Calculated properties

Compound & Case & Functional & Remark & Result \\
\hline
underdense amorphous InGaZnO4 of density 5.24 g/cm³ & O atom (bonded to 2 In and 2 Ga; to 2 In and 1 Ga without the defect; 3.88 Å from the defect) at an O vacancy holding one H (charge -1; as H on metal; the missing O was bonded to 1 Ga and 2 Zn; nearest metals Zn at 1.3 Å, Zn at 1.6 Å, Ga at 1.7 Å, In at 3.1 Å and Zn at 3.5 Å) & DFT (r2SCAN) & not checked against measurements; a learned potential made the glass; metals trap two of the electrons, and in HSE06 such forms are almost never as stable as charge +1; without the cell's charged background, about 0.2 eV higher per unit of positive charge; with the core hole its sign may differ & initial-state O 1s binding-energy shift (relative to its element's mean in the defect-free film) 0.01 eV; initial-state O 1s binding-energy shift (relative to the same atom without the defect) 0.09 eV \\
amorphous Ga-Zn oxide (Ga:Zn = 1:2) & O atom (bonded to 4 Zn; 2.80 Å from the defect) at interstitial H (charge +1; as a hydroxyl; nearest metals Zn at 2.5 Å, Zn at 2.5 Å, Zn at 2.5 Å, Zn at 2.9 Å and Ga at 2.9 Å) & DFT (r2SCAN) & not checked against measurements; a learned potential made the glass; without the cell's charged background, about 0.2 eV higher per unit of positive charge; with the core hole its sign may differ & initial-state O 1s binding-energy shift (relative to its element's mean in the defect-free film) 0.06 eV; initial-state O 1s binding-energy shift (relative to the same atom without the defect) -0.05 eV \\
In-Ga-Zn oxide (amorphous, 4:2:3 metal atomic ratio) & O atom (bonded to 2 In, 1 Ga and 1 Zn; 3.50 Å from the defect) at an O vacancy (charge +2; the missing O was bonded to 2 In, 1 Ga and 1 Zn; nearest metals Zn at 1.8 Å, Ga at 2.5 Å, In at 2.6 Å, In at 2.7 Å and Zn at 3.5 Å) & DFT (r2SCAN) & not checked against measurements; a learned potential made the glass; the structure isn't a minimum in HSE06; without the cell's charged background, about 0.2 eV higher per unit of positive charge; with the core hole its sign may differ & initial-state O 1s binding-energy shift (relative to its element's mean in the defect-free film) 0.03 eV; initial-state O 1s binding-energy shift (relative to the same atom without the defect) -0.23 eV \\
amorphous InGaO_x (In/Ga = 2/1) & interstitial H (charge -1) & DFT (r2SCAN) & not checked against measurements; a learned potential made the glass; without the cell's charged background, about 0.2 eV higher per unit of positive charge; with the core hole its sign may differ; some sites include a lasting rearrangement of the glass; most sites probably have a lower form & initial-state O 1s binding-energy shift (averaged over the O within 4 Å of the defect, relative to the same atoms without it, mean over 8 sites) -0.09 eV; initial-state O 1s binding-energy shift (averaged over the O within 4 Å of the defect, relative to the same atoms without it, lowest of 8 sites) -0.25 eV; initial-state O 1s binding-energy shift (averaged over the O within 4 Å of the defect, relative to the same atoms without it, highest of 8 sites) 0.06 eV \\